r²SCAN+rVV10 run on hydroxylated m-HfO2(-111) termination (per nm²: 2.3 terminal OH, 2.3 μ-OH, 2.3 H2O), surface O atom (bonded to 2 H and Hf; donating an H bond to Cl; 0.2 Å above the adsorbate-free surface's top heavy atom; one of 2 alike) beside reacted SiCl4 (split into Cl3Si (on Hf and O) and Cl (with no bond to the surface)), surface coverage 0.76 nm⁻² (remark: other products may be lower) finished: length of the shortest oxygen–hydrogen bond = 0.97 Å, longest O–H bond = 1.02 Å, interatomic distance between bonded O and Hf atoms = 2.22 Å, H···acceptor distance of the hydrogen bond donated to Cl = 1.87 Å